[r²SCAN molecular dynamics] As₂GaIn, Ga primary knock-on atom (PKA), CuAu-ordered zinc blende structure, bonded to 4 As, 144-atom cell at 0 K, kicked along [0.79 -1 -0.08], 30° from pointing at a bonded neighbour, on a line that passes 0.6 Å from the Ga atom 4.1 Å ahead, one trajectory after a recoil of 13.1 eV: distance of the struck atom from its site (at 653.31 fs) = 4.32 Å, distance of the struck atom from its site (at 975.81 fs) = 4.18 Å